Computed values

| crystal | symmetry | theory | remark | result |
|---|---|---|---|---|
| Cu2B2O5 | No. 2 | r2SCAN+U+rVV10 | - | largest atomic magnetic moment 0.75 μB; spontaneous magnetization 0.00 T; energy gain of the FM state over the most stable alternative spin configuration -6 meV per magnetic atom |
| Li2Ni5O6 | No. 164 | r2SCAN+U+rVV10 | the magnetic order is undecided | largest atomic magnetic moment 1.68 μB; spontaneous magnetization 0.00 T; energy gain of the FM state over the most stable alternative spin configuration -88 meV per magnetic atom |
| Co6InSnC2 | Fm-3m | r²SCAN | - | largest atomic magnetic moment 1.04 μB; spontaneous magnetization 0.64 T; modulus of the electron spin polarization P(E_F) 18 %; energy gain of the FM state over the most stable alternative spin configuration 39 meV per magnetic atom |
| NaSr7Cu4(AsO4)7(SO4) | No. 6 | r2SCAN+U | - | largest atomic magnetic moment 0.71 μB; spontaneous magnetization 0.00 T; energy gain of the FM state over the most stable alternative spin configuration -10.1 meV per magnetic atom |
| YWO4 | Cmmm | r2SCAN+U | - | largest atomic magnetic moment 0.44 μB; spontaneous magnetization 0.00 T; energy gain of the FM state over the most stable alternative spin configuration -1 meV per magnetic atom |
| Ho5Mn2O12 | C2/m | r2SCAN+U | 4f moments left out | largest atomic magnetic moment 2.55 μB; spontaneous magnetization 0.25 T; modulus of the electron spin polarization P(E_F) 98 %; energy gain of the FM state over the most stable alternative spin configuration 10 meV per magnetic atom |
| PtAl7F24 | No. 2 | r2SCAN0 | the magnetic order is undecided | largest atomic magnetic moment 0.59 μB; spontaneous magnetization 0.03 T |
| Fe4SnSb3 | No. 38 | r²SCAN | the magnetic order is undecided | largest atomic magnetic moment 2.91 μB; spontaneous magnetization 0.75 T; modulus of the electron spin polarization P(E_F) 13 %; energy gain of the FM state over the most stable alternative spin configuration 1 meV per magnetic atom |
| Cr2Ti2O7 | No. 2 | r2SCAN+U | - | largest atomic magnetic moment 2.41 μB; spontaneous magnetization 0.00 T; energy gain of the FM state over the most stable alternative spin configuration -14 meV per magnetic atom |
| GdSn2V8SbO28 | No. 2 | r²SCAN | the magnetic order is undecided | largest atomic magnetic moment 6.85 μB; spontaneous magnetization 0.12 T; energy gain of the FM state over the most stable alternative spin configuration 0.0 meV per magnetic atom |
| Zn3Si7P6 | No. 217 | r²SCAN | - | largest atomic magnetic moment 0.10 μB; spontaneous magnetization 0.06 T; modulus of the electron spin polarization P(E_F) 30 % |
| Ba24MgZr5O36 | P-1 | r2SCAN0 | the magnetic order is undecided | largest atomic magnetic moment 0.80 μB; spontaneous magnetization 0.02 T |
| Gd25Mo3O48 | R-3 | r²SCAN | the magnetic order is undecided | largest atomic magnetic moment 6.82 μB; spontaneous magnetization 1.86 T; modulus of the electron spin polarization P(E_F) 100 %; energy gain of the FM state over the most stable alternative spin configuration 1 meV per magnetic atom |
| KCa6O6(O2) | P21/c | r²SCAN | the magnetic order is undecided | largest atomic magnetic moment 0.32 μB; spontaneous magnetization 0.05 T; modulus of the electron spin polarization P(E_F) 70 %; energy gain of the FM state over the most stable alternative spin configuration 0.0 meV per magnetic atom |
| MnNi2 | No. 12 | r²SCAN | - | largest atomic magnetic moment 3.56 μB; spontaneous magnetization 0.98 T; modulus of the electron spin polarization P(E_F) 30 %; energy gain of the FM state over the most stable alternative spin configuration -17 meV per magnetic atom |
| Ruddlesden–Popper Sr3Fe2O5F2 | - | r2SCAN+U | - | largest atomic magnetic moment 3.78 μB; spontaneous magnetization 0.00 T; energy gain of the FM state over the most stable alternative spin configuration -316 meV per magnetic atom |